First-principles data

Cu$_3$GaSr$_2$ [Fmmm] / r2SCAN / average QTAIM charge of Sr: 1.36 e / average QTAIM charge of Cu: -0.68 e / average QTAIM charge of Ga: -0.68 e
Ca$_5$N$_8$Pu$_3$ [R-3m] / r2SCAN / average QTAIM charge of Ca: 1.45 e / average QTAIM charge of Pu: 2.04 e / average QTAIM charge of N: -1.68 e
La2Pd3Ga5 [Ibam] / r2SCAN / average QTAIM charge of La: 1.54 e / average QTAIM charge of Pd: -0.93 e / average QTAIM charge of Ga: -0.06 e
NbV$_2$ [Fd-3m] / r2SCAN / average QTAIM charge of Nb: 0.37 e / average QTAIM charge of V: -0.19 e
SbOSe [C2] / r²SCAN+rVV10 / average QTAIM charge of Sb: 1.66 e / average QTAIM charge of O: -1.26 e / average QTAIM charge of Se: -0.39 e
La$_3$O$_7$Ta [P-1] / r2SCAN / average QTAIM charge of La: 2.15 e / average QTAIM charge of Ta: 3.02 e / average QTAIM charge of O: -1.35 e
platinum ditelluride [R-3m] / r²SCAN+rVV10 / average QTAIM charge of Pt: -0.43 e / average QTAIM charge of Te: 0.21 e
Au$_2$IrY$_3$Zn$_3$ [P-62m] / r2SCAN / average QTAIM charge of Y: 1.73 e / average QTAIM charge of Ir: -1.71 e / average QTAIM charge of Au: -1.74 e / average QTAIM charge of Zn: 0.00 e
YRuIn5 [P4/mmm] / r2SCAN / average QTAIM charge of Y: 1.49 e / average QTAIM charge of Ru: -0.90 e / average QTAIM charge of In: -0.12 e
PaCr2B6 [Immm] / r2SCAN / average QTAIM charge of Pa: 1.72 e / average QTAIM charge of Cr: 0.90 e / average QTAIM charge of B: -0.59 e
TlZn2PuCl8 [R-3] / r²SCAN+U / average QTAIM charge of Tl: 0.84 e / average QTAIM charge of Zn: 1.18 e / average QTAIM charge of Pu: 2.10 e / average QTAIM charge of Cl: -0.66 e
Ba$_2$BiIrO$_6$ [Fm-3m] / r2SCAN / average QTAIM charge of Ba: 1.60 e / average QTAIM charge of Bi: 2.01 e / average QTAIM charge of Ir: 2.02 e / average QTAIM charge of O: -1.20 e